Formula, Symmetry, Case, Method, Result
barium cuprate, Cmcm, -, HSE06 hybrid DFT, magnetic moment per atom 0.25 Bohr magnetons per atom
HfAuLi2, F-43m, at the lattice parameters of HfAuZn2, DFT (PBEsol), electronic DOS in a window of about ±0.2 eV centered on the Fermi energy 1.233 states/eV per atom; avg. Fermi velocity vF 1.431 10⁵ m/s